Formula, Space group, System, Method, Result
monoclinic La8Sb3As2S3, "C2/m, monoclinic", under uniaxial strain of +0.5% in the [001] direction, HSE, electronic DOS in a window of about ±0.4 eV centered on the Fermi energy 0.301 states/eV per atom; E_strain 0.198 meV per atom; uniaxial stress σ (positive in tension) 0.425 GPa
monoclinic VTiZrHfS8, "P2/m, monoclinic", -, DFT-LDA, electronic DOS in a window of about ±0.4 eV centered on the Fermi energy 0.369 states/eV per atom; spin polarization near EF 54.69 %; maximum site-projected spin moment 0.958 Bohr magnetons